Computed values

HSE06 hybrid DFT run on slab of GaN with SiO2-covered polar faces, added F atom (bonded to 1 Ga at 1.77 Å; 1.0 Å into the amorphous SiO2 from the interface at the Ga face (0001) of GaN) at an O vacancy with added 2 F (charge 0; 0.9 Å into the amorphous SiO2 from the interface at the Ga face (0001) of GaN) in a stack (remark: one small model of the interface) finished: F IAO charge (ground state) = -0.55 e
HSE06-D3(BJ)//r²SCAN+rVV10 run on a-HfO2 at a surface coverage of 6.7 OH/nm², reaction O-AlCl2* + H2O → O-AlCl(OH)* + HCl (co-reactant's ligand exchange; following O-H* + AlCl3 → O-AlCl2* + HCl; the grafted Al is bonded to one O and one OH of the surface), 1.19 nm² cell (remark: r2SCAN+rVV10 missed its lab check on barriers; a lower path may exist; one patch of a glass that a learned potential made; the barrier may be largely the molecule's release from another site) finished: energy barrier relative to the adsorbed reactants = 1.11 eV, ΔETS (vs. separated reactants) = 0.26 eV, backward activation energy from the adsorbed product complex = 0.22 eV, largest energy rise from any state to any later state along the reaction coordinate, including product desorption = 1.33 eV
r2SCAN meta-GGA run on AlN (P63mc) with Sn on 1.39% of the Al sites (6.7×10²⁰ cm⁻³), periodic array of neutral dopants, at the undoped r2SCAN lattice, no spin-orbit coupling (remark: not checked against measurements) finished: theoretical average position of the spin-majority impurity-derived gap band with respect to the valence band top = 3.69 eV, theoretical energy of the in-gap impurity band bottom in the majority-spin channel with respect to the valence band edge = 3.59 eV, theoretical upper limit of the majority-spin band of impurity gap states above the valence-band maximum (VBM) = 3.72 eV, filling fraction of the dopant-induced majority-spin band in the gap = 100 %, proportion of the impurity-induced majority-spin gap states residing on tin = 31 %, weight of the majority-spin in-gap impurity band on the neighbors of Sn = 53 %
optB88-vdW//rev-vdW-DF2 run on adsorbed RhH(CO)4 on Rh(111) with preadsorbed H at 9.9 atoms/nm², 1.01 nm² cell (remark: the same calculation in rev-vdW-DF2 missed its lab check on clean surfaces; an adsorbed state may be short-lived; it may split as it lands; a bond is so stretched that an adsorbate may be little more than its pieces) finished: coverage-induced change in adsorption energy from the clean surface (positive if weaker) = 0.27 eV
PBEsol ΔSCF on r²SCAN+rVV10 geometries run on bare zinc-blende ZnS(110), C atom (bonded to 3 H and C) of intact adsorbed EtOH, coverage 0.82 per nm² (remark: not checked against measurements) finished: C 1s XPS binding-energy shift relative to C bonded to 3 H and C in ethanol vapor = -0.17 eV
rev-vdW-DF2 run on uncoated rutile-phase TiO2(110), ordered monolayer of the sulfonic acid C12H26O3S (R-SO3H → RSO3* + H*, R = dodecyl, H* on a surface anion), 3.49 molecules per nm², 2 per cell (remark: this kind of calculation missed its lab check; sensitive to the slab's thickness) finished: height of the monolayer's topmost atom above that of the uncoated surface, excluding hydrogen atoms = 11.4 Å
BEEF-vdW on rev-vdW-DF2 geometries run on bare α-Al2O3(1-102), ordered monolayer of the sulfonic acid C12H26O3S (R-SO3H → RSO3* + H*, R = dodecyl, H* on a surface anion), 4.11 molecules per nm², 1 per cell (remark: not checked against measurements) finished: energy of reaction per attached molecule starting from the unfunctionalised substrate and the gas (negative if downhill) = -3.69 eV
r²SCAN+rVV10 run on a shorted capacitor of polar (Pca21) HfO2 (001) between Ti-ended TiN(111) electrodes, 8 cation planes thick, rock-salt TiN strained to fit the film, abrupt single-domain model, polarization counted from cubic fluorite, with 1/2 O added and 1/2 H added for each outermost cation at its top interface, polarized away from the top interface (remark: the same calculation in HSE06 missed its lab check) finished: electron Schottky barrier height with polarization pointing away from the interface = 1.10 eV, electron Schottky barrier height with polarization pointing toward the interface = 1.26 eV, Φp (P pointing away from the interface) = 3.87 eV, hole barrier height for polarization directed toward the interface = 3.72 eV
r²SCAN ΔSCF on r²SCAN+rVV10 geometries run on amorphous SiO2 with 4.1 Si-CH3 per nm², F atom (bonded to Si of the surface) of reacted hexafluorobutadiene (split into C5H3F5 (with CH3 from the slab, with no bond to the surface) and F (on Si)), coverage 0.69 per nm² (remark: not checked against measurements; one small patch, and a learned potential made the glass; other products may be lower) finished: core-level F 1s binding-energy shift relative to F bonded to C in gaseous C4F6, F-C 1.35 Å = -1.36 eV, initial-state part of the F 1s shift (relative to F bonded to C in gaseous C4F6, F-C 1.35 Å) = -1.01 eV, final-state (screening) part of the F 1s shift (relative to F bonded to C in gaseous C4F6, F-C 1.35 Å) = -0.35 eV
HSE06 on r²SCAN geometries run on amorphous indium gallium oxide with an atomic In:Ga ratio of 1:5, O atom (bonded to 3 Ga; 2.96 Å from the defect) at an O vacancy (charge +2; the missing O was bonded to 1 In and 2 Ga; nearest metals Ga at 2.2 Å, Ga at 2.4 Å, Ga at 2.8 Å, Ga at 2.8 Å and In at 2.9 Å) (remark: such values missed their lab check; a learned potential made the glass) finished: C_Q(¹⁷O) = 4.39 MHz
PBE0-D3(BJ)//ωB97X-D3(BJ) run on gas-phase ion-pair formation e⁻ + ScCp2(SH) → ScCp(SH)⁺ + Cp⁻ + e⁻ (remark: not checked against measurements) finished: Eth (thermochemical, 0 K) = 8.44 eV
RPBE on r²SCAN geometries run on zirconium interstitial in amorphous TiN, relaxed from the largest voids, mean over sites (remark: the same calculation in r2SCAN missed its lab check; a learned potential made the glass; an estimate, as the glass settled further at some sites; single hops understate the barrier to diffusion) finished: E_sol(TS) of the lowest-barrier hop, ref. bulk Zr = 0.74 eV